DFT results

[DFT-r2SCAN] Mn2AsTe in Pna2_1, No. 33: net spin moment = 2.25 μB per atom
[DFT-r2SCAN] Li2Pd2Be in R-3m: net spin moment = 0.00 μB per atom
[DFT-r2SCAN] MgPt3Al4 in R-3m: net spin moment = 0.00 μB per atom
[DFT-r2SCAN] Li3LaSb2 in P-3m1, No. 164: net spin moment = 0.00 μB per atom
[r2SCAN+rVV10] CaTe3 in C2/m: net spin moment = 0.00 μB per atom
[r2SCAN+rVV10] GaAl3Ge4As4O24 in Cmm2, No. 35: net spin moment = 0.00 μB per atom
[DFT-r2SCAN] NiAl6TiO12 in R-3: net spin moment = 0.00 μB per atom
[DFT-r2SCAN] Fe2BeB2 in P4/mbm: net spin moment = 0.00 μB per atom
[DFT-r2SCAN] HfZr2Fe5Co in P-3m1, No. 164: net spin moment = 1.18 μB per atom
[DFT-r2SCAN] Ni2FeO4 in Fd-3m, No. 227: net spin moment = 0.29 μB per atom
[DFT-r2SCAN] MgSnO3 in R3c, No. 161: net spin moment = 0.00 μB per atom
[DFT-HSE06] LiMgN in F-43m, No. 216: net spin moment = 0.00 μB per atom
[DFT-r2SCAN] SrSc2Hf2Sb2S in I4/mmm, No. 139: net spin moment = 0.00 μB per atom
[DFT-r2SCAN] LaBe3H9 in P1, No. 1: net spin moment = 0.00 μB per atom
[DFT-r2SCAN] Li2Al2W3TeO16 in P1, No. 1: net spin moment = 0.00 μB per atom
[r2SCAN+rVV10] CsCuTeS3 in P2_13, No. 198: net spin moment = 0.00 μB per atom
[r2SCAN+rVV10] BaIn2Te4 in I-4, No. 82: net spin moment = 0.00 μB per atom
[DFT-r2SCAN] La3GaTe6 in Cmc2_1, No. 36: net spin moment = 0.00 μB per atom
[DFT-HSE06] Zn3MoN4 in P63mc: net spin moment = 0.00 μB per atom
[r2SCAN+rVV10] ordered CdTe0.75Se0.25 in Pmm2, No. 25: net spin moment = 0.00 μB per atom
[DFT-r2SCAN] Ca6ZrO8 in Fm-3m, No. 225: net spin moment = 0.00 μB per atom
[r2SCAN+rVV10] Hg2GeTe4 in I-4, No. 82: net spin moment = 0.00 μB per atom
[DFT-r2SCAN] NaYPd6B in F-43m: net spin moment = 0.00 μB per atom
[r2SCAN+rVV10] cinnabar (HgS) in P3_221, No. 154: net spin moment = 0.00 μB per atom